First-principles data

| Crystal | Symmetry | Case | Functional | E<sub>cleav</sub> [meV/Å²] | Isotropic surface stress f (tensile positive) [N/m] |
|---|---|---|---|---|---|
| (100) monoclinic silicon diselenide surface | No. 14 | outermost layer 2 Se, subsurface Si | r2SCAN+rVV10 | 17.1 | 0.0 |
| (0001) 1T-tantalum carbosulfide surface | - | outermost layer S, subsurface Ta | r2SCAN+rVV10 | 26.0 | 0.0 |
| Te2SeO7 | Pmn21 | (010) surface, ending in O over Se, 2 O and O | r2SCAN+rVV10 | 44.3 | 0.2 |
| Hf2Zr3P2Te4 | R-3m | (0001) surface, ending in Te over Hf | r2SCAN+rVV10 | 22.9 | 0.1 |
| (0001) rhombohedral magnesium thioaluminate surface | No. 166 | outermost layer S, subsurface Al | r2SCAN+rVV10 | 15.3 | 0.1 |
| (010) monoclinic antimony selenide surface | No. 14 | outermost layer Se, subsurface Se and 2 Sb | r2SCAN+rVV10 | 25.3 | 0.0 |
| LuOBr | P4/nmm | (001) surface, ending in Br over Lu | r2SCAN+rVV10 | 18.5 | 0.2 |
| molysite (ferric chloride) | No. 148 | (0001)-oriented surface, outermost layer 3 Cl, subsurface 2 Fe | r2SCAN+U+rVV10 | 13.6 | 0.0 |
| (001) triclinic stannous sulfate surface | No. 2 | outermost layer O, subsurface Sn | r2SCAN+rVV10 | 21.0 | 0.2 |
| Ta3SiTe6 | Pnma | (010) surface, ending in 3 Te over Ta3Si | r2SCAN+rVV10 | 23.9 | 0.0 |
| (0001) rhombohedral barium strontium zinc germanide Ba<sub>2</sub>SrZn<sub>2</sub>Ge<sub>2</sub> surface | No. 166 | outermost layer Ba, subsurface ZnGe | r2SCAN+rVV10 | 51.3 | 0.1 |
| (010) orthorhombic CoC<sub>4</sub>N<sub>2</sub>H<sub>4</sub>Cl<sub>2</sub> surface | No. 65 | outermost layer 2 H, subsurface Cl | r2SCAN+rVV10 | 19.8 | 0.0 |
| (100) triclinic Cr<sub>2</sub>XeF<sub>10</sub> surface | No. 2 | outermost layer F, subsurface XeF | r2SCAN+U+rVV10 | 17.9 | 0.1 |
| (100) monoclinic cobalt platinum telluride CoPtTe<sub>4</sub> surface | No. 10 | outermost layer 2 Te, subsurface CoPt | r2SCAN+rVV10 | 41.4 | 1.1 |
| (100) monoclinic C<sub>2</sub>H<sub>3</sub>KS<sub>3</sub> surface | No. 14 | outermost layer H, subsurface 2 H, C and 2 S | r2SCAN+rVV10 | 15.9 | 0.0 |
| (001) monoclinic tantalum sulfide TaS<sub>5</sub> surface | No. 11 | outermost layer 2 S, subsurface S | r2SCAN+rVV10 | 19.0 | 0.0 |